Calculated properties

When interstitial O in amorphous In-Zn oxide (In:Zn = 1:5) (at a site where it rests at charge 0 as a peroxide ion, with O bonded to In at 2.16 Å, In at 2.21 Å, and O bonded to Zn at 1.97 Å, Zn at 2.00 Å, Fermi level at the conduction band minimum, against ½O2) is calculated with DD-PBE0 (remark: a learned potential made the glass; not checked against measurements, and a related check on crystals missed; a single hole may be bound too weakly; one site in one model; includes a lasting rearrangement of the glass; a lower form of another sort isn't counted), the defect formation energy, q = -1 is -0.27 eV.
We ran optB88-vdW//rev-vdW-DF2 on CH3CHOH adsorbed on the (110) face of molybdenum with an existing adlayer of 2.3 EtCp/nm² (simulation cell of 1.75 nm² in the surface plane) (remark: the same calculation in rev-vdW-DF2 missed its lab check on clean surfaces) and found that its energy of formation from CH4(g), H2O(g) and H2(g) is 1.19 eV.
We ran RPBE//rev-vdW-DF2 on Al(CH3) adsorbed on RuAl(110) exposing both Al and Ru atoms (remark: the same calculation in rev-vdW-DF2 missed its lab check) and found that its formation energy with Al(s), CH4(g) and H2(g) as reference states is -0.60 eV.
We ran HISS on the Ge_Si defect near the polar-face SiO2/4H-SiC interface (1.1 Å into the amorphous SiO2 from interface 2, the C face, (000-1), of 4H-SiC against SiO2, at a site bonded to 1 C + 3 O, Fermi level at the VBM of 4H-SiC, against Ge and Si) (remark: one site in one model; not checked against measurements) and found that its formation energy (q = 0) is 3.58 eV.
When interstitial fluorine in amorphous indium gallium zinc oxide (In:Ga:Zn = 1:1:2) (at a site where it rests at charge -1 as a fluoride ion, with F bonded to Zn at 2.18 Å, Zn at 2.19 Å, In at 2.35 Å, Zn at 2.37 Å, Fermi level at the conduction band minimum, against ½F2) is calculated with HSE06 (relaxed in HSE06) (remark: a learned potential made the glass; not checked against measurements; one site in one model), the defect formation energy, q = -1 is -3.14 eV.
We ran optB88-vdW//rev-vdW-DF2 on atomic H adsorbed on Al-terminated θ-CuAl2(001) precovered with 1.1 iPr-amd per nm² (1.83 nm² cell, iPr-amd: N,N'-diisopropylacetamidinate) (remark: the same calculation in rev-vdW-DF2 missed its lab check on clean surfaces) and found that its ΔE_f (vs. H2(g)) is -0.25 eV.
We ran rev-vdW-DF2 on Rh(CO)_ads on rhodium (100) (remark: this method missed its lab check) and found that its E_form using solid Rh and CH4, H2O and H2 gases as references is 1.58 eV.
When N on O's site near the interface of Al2O3 on Al0.25Ga0.75N(0001) (2.9 Å into the amorphous Al2O3 from interface 2, the N face, (000-1), of Al0.25Ga0.75N against Al2O3, at a site bonded to 3 Al, Fermi level at the VBM of Al0.25Ga0.75N, against N2 molecules and O2 molecules) is calculated with HISS (remark: one site in one model; not checked against measurements), the formation energy (q = 0) is 5.75 eV and the formation energy (q = -1) is 8.15 eV.
We ran r2SCAN on a gallium vacancy near the interface of an Al2O3 layer on the Ga-terminated GaAs(001) surface (0.8 Å into the GaAs from interface 1, the upper cation-terminated (001) face of GaAs against Al2O3, at a site bonded to 2 As + 2 O, Fermi level at the VBM of GaAs, against α-Ga) (remark: one site in one model; includes a wider rearrangement of the stack; not converged with the cell's size; not checked against measurements) and found that its formation energy (q = +1) is 3.32 eV.
When self-trapped holes (a peroxide at charge +2) in amorphous Ga-Zn oxide (Ga:Zn = 1:1) (average over VBM sites, E_F at the CBM, referenced to the pristine film) is calculated with DD-PBE0 (remark: a learned potential made the glass; not checked against measurements, and a related check on crystals missed), the defect formation energy, q = +2 is 5.51 eV.
We ran HSE06 on interstitial H near the interface of SiO2 on Si0.5Ge0.5(001) strained to Si (1.1 Å into the amorphous SiO2 from interface 2, bonded to 2 Si at charge +1, bonded to 1 Si at charge -1, Fermi level at the VBM of Si0.5Ge0.5, against H2 molecules) (remark: one site in one model; its rebonding leaves an atom further out short of a bond; not checked against measurements) and found that its formation energy (q = 0) is 1.17 eV.
We ran r²SCAN+rVV10//rev-vdW-DF2 on atomic Ir adsorbed on Al/Ir-terminated IrAl(110) precovered with 4.9 AlCl per nm² (1.02 nm² cell) (remark: the same calculation in rev-vdW-DF2 missed its lab check on clean surfaces; the layer rearranges into a higher form than its reference, and a lower one may exist) and found that its formation energy with solid elemental Ir as reference is -0.21 eV and its change in adsorbate binding energy from the clean surface (positive = weakened, negative = strengthened) is -2.03 eV.